Calculated properties

Q: What does r²SCAN-L give for RbAgCu2H4 (No. 216) (remark: doubtful: the gap is so narrow that the bands may be crossed or inverted)?
A: The computed smallest direct gap is 0.828 eV.

Task: estimate the HSE06 result for La4IrRh3Au2 (No. 8).
Answer: volume 23.3 Å³ per atom

Task: estimate the PBEsol result for EuCu2Si2 (No. 139).
Answer: lattice constant a 4.024 Å, lattice constant c 9.828 Å, density 6.996 g/cm³, mean distance to the nearest neighbour 2.517 Å, shortest distance from Cu to its first shell of neighbours 2.380 Å and longest distance from Cu to its first shell of neighbours 2.380 Å
Experiment gives EuCu2Si2 (I4/mmm) a = 4.055, c = 9.918 Å (ThCr2Si2 type, powder, 300 K, X-ray diffraction).

Q: What does PBEsol give for Sn7Te (No. 225)?
A: The density of states within about 0.2 eV of the Fermi level is 0.639 states/eV per atom.